DFT results

With DFT-HSE06, we obtain for a Ti dopant on an Al site complexed with a Zr dopant on an Al site in AlN (charge +1, spin 1/2, about Cs symmetry, nucleus: Al with 4 N at 1.87 to 1.90 Å, 2.96 Å from the atom with the most spin, mean of 2 alike) (remark: the isotropic part lacks core polarization) an isotropic ²⁷Al hyperfine coupling a of 3.53 MHz and an axial ²⁷Al hyperfine coupling b (A∥ = a + 2b) of 0.62 MHz. With r2SCAN on HSE06 geometries, we obtain for a C dopant on an O site complexed with a Si dopant on an Al site in alpha-Al₂O₃ (charge +1, spin 1, about C1 symmetry, nucleus: Al with 5 O at 1.83 to 2.03 Å and 1 C at 2.14 Å, 2.14 Å from the atom with the most spin) (remark: the isotropic part lacks core polarization) an isotropic ²⁷Al hyperfine coupling a of 14.6 MHz and an axial ²⁷Al hyperfine coupling b (A∥ = a + 2b) of 3.82 MHz.